DFT results

1. L12 Ni3Fe (Pm-3m), j: 0.4, double counting: fixed, bands: r2scan, kelvin: 600: r2SCAN+DMFT at 600 K with J = 0.4 eV and a fixed double counting resistivity's change with a tenth of the assumed scattering rate 34 %, paramagnet's electronic thermal conductivity at 600 K by DMFT 35.7 W/(m K)
2. WCrO4 (Cmmm): r2SCAN+DMFT at 600 K resistivity's change with a tenth of the assumed scattering rate 84 %
3. Ni9Mn2W (P4/mmm): r2SCAN+DMFT at 600 K with a fixed double counting resistivity's change with a tenth of the assumed scattering rate 24 %, paramagnet's power factor at 600 K by DMFT 2.7 μW/(cm K²), paramagnet's electronic thermal conductivity at 600 K by DMFT 11.0 W/(m K)
4. GaCo2Ge (Fm-3m), double counting: fixed, bands: r2scan, kelvin: 600: r2SCAN+DMFT at 600 K with a fixed double counting resistivity's change with a tenth of the assumed scattering rate 68 %
5. GaCo4Mn3 (I4/mmm), j: 0.57, double counting: fixed, bands: r2scan, kelvin: 600: r2SCAN+DMFT at 600 K with J = 0.57 eV and a fixed double counting resistivity's change with a tenth of the assumed scattering rate 6 %, paramagnet's power factor at 600 K by DMFT 0.7 μW/(cm K²), paramagnet's electronic thermal conductivity at 600 K by DMFT 11.8 W/(m K)
6. L21 SnMnCu2: r2SCAN+DMFT at 600 K with a fixed double counting resistivity's change with a tenth of the assumed scattering rate 5 %, paramagnet's power factor at 600 K by DMFT 0.6 μW/(cm K²), paramagnet's electronic thermal conductivity at 600 K by DMFT 10.5 W/(m K)
7. GaFe3Sc2 (R-3m): r2SCAN+DMFT at 600 K with a fixed double counting resistivity's change with a tenth of the assumed scattering rate 16 %, paramagnet's power factor at 600 K by DMFT 0.1 μW/(cm K²), paramagnet's electronic thermal conductivity at 600 K by DMFT 14.4 W/(m K)
8. Al2Co21B6 (Fm-3m): r2SCAN+DMFT at 600 K with a fixed double counting resistivity's change with a tenth of the assumed scattering rate 45 %, paramagnet's electronic thermal conductivity at 600 K by DMFT 19.8 W/(m K)
9. D03 Fe3Ge: r2SCAN+DMFT at 600 K with a fixed double counting resistivity's change with a tenth of the assumed scattering rate 4 %, paramagnet's power factor at 600 K by DMFT 1.4 μW/(cm K²), paramagnet's electronic thermal conductivity at 600 K by DMFT 8.9 W/(m K)
10. Ga4Co2Mn (P4/mmm), j: 1.1, double counting: fixed, bands: r2scan, kelvin: 600: r2SCAN+DMFT at 600 K with J = 1.1 eV and a fixed double counting resistivity's change with a tenth of the assumed scattering rate 16 %, paramagnet's power factor at 600 K by DMFT 0.9 μW/(cm K²), paramagnet's electronic thermal conductivity at 600 K by DMFT 13.0 W/(m K)
11. CoFeSi (P-3m1), double counting: fixed, bands: r2scan, kelvin: 600: r2SCAN+DMFT at 600 K with a fixed double counting resistivity's change with a tenth of the assumed scattering rate 10 %, paramagnet's power factor at 600 K by DMFT 4.9 μW/(cm K²), paramagnet's electronic thermal conductivity at 600 K by DMFT 8.5 W/(m K)
12. AlFe5Mn2 (R-3m), double counting: fixed, bands: r2scan, kelvin: 600: r2SCAN+DMFT at 600 K with a fixed double counting resistivity's change with a tenth of the assumed scattering rate 1 %, paramagnet's power factor at 600 K by DMFT 0.1 μW/(cm K²), paramagnet's electronic thermal conductivity at 600 K by DMFT 11.1 W/(m K)
13. VMnGa5 (Cmmm), j: 1.0, double counting: fixed, bands: r2scan, kelvin: 600: r2SCAN+DMFT at 600 K with J = 1 eV and a fixed double counting resistivity's change with a tenth of the assumed scattering rate 1 %, paramagnet's power factor at 600 K by DMFT 0.3 μW/(cm K²), paramagnet's electronic thermal conductivity at 600 K by DMFT 8.5 W/(m K)
14. Mn2RbSe4 (P2/m), double counting: following, bands: r2scan, kelvin: 600: r2SCAN+DMFT at 600 K resistivity's change with a tenth of the assumed scattering rate 10 %, paramagnet's power factor at 600 K by DMFT 1.6 μW/(cm K²), paramagnet's electronic thermal conductivity at 600 K by DMFT 2.1 W/(m K)
15. ScMn6Si6 (P6/mmm): r2SCAN+DMFT at 600 K with a fixed double counting resistivity's change with a tenth of the assumed scattering rate 18 %, paramagnet's electronic thermal conductivity at 600 K by DMFT 13.6 W/(m K)
16. SnMn3H (Pm-3m), j: 0.55, double counting: fixed, bands: r2scan, kelvin: 600: r2SCAN+DMFT at 600 K with J = 0.55 eV and a fixed double counting resistivity's change with a tenth of the assumed scattering rate 2 %, paramagnet's power factor at 600 K by DMFT 0.0 μW/(cm K²), paramagnet's electronic thermal conductivity at 600 K by DMFT 7.27 W/(m K)
17. Ga3Fe2Mn (Cmmm): r2SCAN+DMFT at 600 K with a fixed double counting resistivity's change with a tenth of the assumed scattering rate 5 %, paramagnet's power factor at 600 K by DMFT 0.0 μW/(cm K²), paramagnet's electronic thermal conductivity at 600 K by DMFT 8.9 W/(m K)
18. L10 FePd (P4/mmm): r2SCAN+DMFT at 600 K with a fixed double counting resistivity's change with a tenth of the assumed scattering rate 6 %, paramagnet's power factor at 600 K by DMFT 1.1 μW/(cm K²), paramagnet's electronic thermal conductivity at 600 K by DMFT 14.4 W/(m K)
19. Co4Fe5Ge (R-3m), double counting: fixed, bands: r2scan, kelvin: 600: r2SCAN+DMFT at 600 K with a fixed double counting resistivity's change with a tenth of the assumed scattering rate 4 %, paramagnet's power factor at 600 K by DMFT 1.4 μW/(cm K²), paramagnet's electronic thermal conductivity at 600 K by DMFT 12.1 W/(m K)
20. Co2FeB (Pnma): r2SCAN+DMFT at 600 K with a fixed double counting resistivity's change with a tenth of the assumed scattering rate 7 %, paramagnet's power factor at 600 K by DMFT 0.1 μW/(cm K²), paramagnet's electronic thermal conductivity at 600 K by DMFT 15.0 W/(m K)
21. Fe9Ti2Y (R-3m): r2SCAN+DMFT at 600 K with a fixed double counting resistivity's change with a tenth of the assumed scattering rate 9 %, paramagnet's electronic thermal conductivity at 600 K by DMFT 14.3 W/(m K)
22. Ga2Fe6B (Fm-3m), double counting: fixed, bands: r2scan, kelvin: 600: r2SCAN+DMFT at 600 K with a fixed double counting resistivity's change with a tenth of the assumed scattering rate 9 %, paramagnet's power factor at 600 K by DMFT 0.0 μW/(cm K²), paramagnet's electronic thermal conductivity at 600 K by DMFT 11.6 W/(m K)
23. Ni4Fe (I4/m): r2SCAN+DMFT at 600 K with a fixed double counting resistivity's change with a tenth of the assumed scattering rate 15 %, paramagnet's power factor at 600 K by DMFT 11.2 μW/(cm K²), paramagnet's electronic thermal conductivity at 600 K by DMFT 21.2 W/(m K)
24. Fe5Co4 (I4/mmm): r2SCAN+DMFT at 600 K with a fixed double counting resistivity's change with a tenth of the assumed scattering rate 9 %, paramagnet's power factor at 600 K by DMFT 0.1 μW/(cm K²), paramagnet's electronic thermal conductivity at 600 K by DMFT 20.9 W/(m K)